DFT results

The etch step *TiBr3 + HBr(g) → *TiBr3-Br + H (on 1 O), where Br is shared with Ti (HBr splitting its H-Br bond; once the site has reacted with 3 HBr) on bare anatase TiO2(001) (1.28 nm² cell) was studied in r2SCAN+rVV10 (remark: not checked against measurements; other bonds change too; the product isn't quite the equation's; the surface is metastable, as it has a lower form), where its ΔE_rxn (separated reactants → product) equals -0.87 eV.
tetragonal (P42/nmc) HfO2:Y with Y at a cation-site fraction of 6.25% and compensating V_O at an O-site fraction of 1.56% (epitaxially strained to the (111) plane of the polar phase at +2% biaxial strain, in its own lowest-energy orientation, single Hf30Y2O63 SQS) was studied in HSE06 on r2SCAN+rVV10 geometries (remark: the same calculation in r2SCAN+rVV10 missed its lab check; the tetragonal cell is distorted, and is tetragonal only on average), where its energy above the polar Pca2_1 film equals 14.8 meV per formula unit.
Within transition-state theory on PBEsol with r2SCAN+rVV10's prefactor, a single Rh atom adsorbed on W(100) (remark: the same calculation in r2SCAN+rVV10 missed its lab check on barriers) is found to have a Γ_hop per path in the second easiest direction at 25 °C of 2.9e-10 s⁻¹, a Γ_hop per path in the second easiest direction at 100 °C of 7.1e-06 s⁻¹, a Γ_hop per path in the second easiest direction at 250 °C of 0.70 s⁻¹ and a Γ_hop per path in the second easiest direction at 400 °C of 410 s⁻¹.
Within LAK on r2SCAN geometries, a Ga atom (bonded to 4 O; 2.88 Å from the defect) at interstitial H (charge -1; as H on metal; nearest metals Zn at 1.6 Å, Ga at 2.9 Å, Zn at 3.0 Å, Zn at 3.2 Å and Ga at 3.4 Å) in amorphous Ga-Zn oxide (Ga:Zn = 1:2) (remark: such values missed their lab check; a learned potential made the glass; usually not the lowest form at this charge) is found to have a ⁷¹Ga quadrupolar coupling constant C_Q of 17.4 MHz.
Within HISS, the (V(As) + Te(As)) complex in zincblende GaAs (F-43m) (M_tot = 1 μ_B at q = +1, M_tot = 0 μ_B at q = 0) (remark: one charge is never the lowest (negative U)) is found to have a configuration-coordinate difference ΔQ between the q = +1 and q = 0 equilibrium geometries of 10.36 amu^½ Å and a maximum ionic displacement between the +1 and 0 charge states of 0.90 Å.
the reaction Ti(C6H6)2(g) + Si2H6(g) → TiSi2(s) + C6H6(g) + 3 C2H2(g) + 3 H2(g) was studied in rev-vdW-DF2 (remark: this method missed its lab check, putting depositions too far uphill), where its reaction energy (electronic) equals 5.08 eV, its Gibbs free energy of reaction at 200 °C and 1 bar partial pressure of each gas equals 1.43 eV, its Gibbs free energy of reaction at 300 °C and 1 bar partial pressure of each gas equals 0.74 eV and its Gibbs free energy of reaction at 400 °C and 1 bar partial pressure of each gas equals 0.05 eV.
Within r2SCAN+rVV10, the band of the C-C stretch of CH3 bonded to C (mixed with the rock of CH3 bonded to C; the highest in wavenumber of 4 such; 2 modes per cell) at the reacting site after the step SiH3(NiPr2) → SiH3* + NiPr2* on bare Ru(0001) (1.0 nm² cell) (remark: the product may have lower forms) is found to have a mean bond length ⟨r⟩ of the stretching bonds of 1.529 Å, a Cartesian harmonic force constant k coupling the two atoms along their bond of 16.1 eV/Å² and a relative contribution of the named vibration to the band of 56 %.
the aqueous cleavage of the Si-Cl bond of Si(SiH3)3-Cl (a cluster model of silicon after a halogen's etch) by acid hydrolysis with H3O⁺ (1 further explicit water, etchant at 1 mol/L, direct path with no adduct) was studied in r2SCAN-D4/SMD//B3LYP-D4 (remark: this method missed its lab check; no saddle was found, so a constrained structure stands in for it; with so few waters the separated reactants lie too high, so the etchant seems too reactive), where its free-energy barrier from the separated reactants for Si–O bond formation and Si–Cl bond cleavage at 25 °C equals 120.9 kJ/mol.